DFT results

Q: What does PBEsol give for the point defect As_Se (site 1 of 4) in a sheet of Sn2GeS2Se4 (12.5% As doping) (remark: doubtful)?
A: The WF is 4.9 eV.

Task: estimate the r2SCAN result for the (111) surface of L12 HfAl3 (Pm-3m) (21.1 Å film).
Answer: WF 4.4 eV

Task: estimate the PBEsol result for the (010) surface of TiIrSi2 (Pmc21) (9.3 Å film).
Answer: WF 4.8 eV

Task: estimate the PBE result for the (111) surface plane of Fe3Ge (Pm-3m) (8.3 Å thick film).
Answer: WF 4.6 eV